Within r2SCAN+rVV10, orthorhombic BaAu₂P₄ (001)/cubic GaAs (110) is found to have a shortest distance across of 2.35 Å.
Within r2SCAN+rVV10, fcc Cu (111)/orthorhombic KAuO₂ (011) is found to have a shortest distance across of 1.98 Å and an interface dipole of 0.881 eV.
P4/mmm MnAl(001) on Fm-3m VN(100), fit 2 was studied in r2SCAN+rVV10, where its shortest distance across equals 1.91 Å.
Im-3m Ta(110) on Ia-3 In2O3(110) was studied in r2SCAN+rVV10, where its shortest distance across equals 1.96 Å and its interface dipole equals 0.994 eV.
cubic LaSb (100)/chalcopyrite MgGeP₂ (110) was studied in r2SCAN+rVV10, where its shortest distance across equals 2.59 Å and its interface dipole equals -0.577 eV.
monoclinic TaAs₂ (101̄)/palmierite-type Ba₃P₂O₈ (011̄5) was studied in r2SCAN+rVV10, where its shortest distance across equals 2.13 Å and its interface dipole equals 0.706 eV.
Within r2SCAN+rVV10, orthorhombic Ti₉Se₂ (010)/orthorhombic BaBr₂ (100) is found to have a shortest distance across of 2.65 Å and an interface dipole of 0.421 eV.
Within r2SCAN+rVV10, antifluorite Na₂O (110)/orthorhombic SrBi₂Ta₂O₉ (100), fit 2 is found to have a shortest distance across of 2.13 Å.